First-principles data

- baddeleyite-type hafnium dioxide, Nb–In defect pair (Nb_Hf–In_Hf), charge +1, spin 1/2, about C1 symmetry, nucleus: Hf with 7 O at 2.04 to 2.20 Å, 2.14 Å from the atom with the most spin: HSE06 (remark: the isotropic part lacks core polarization) isotropic ¹⁷⁷Hf hyperfine coupling a -18.6 MHz, axial ¹⁷⁷Hf hyperfine coupling b (A∥ = a + 2b) -0.78 MHz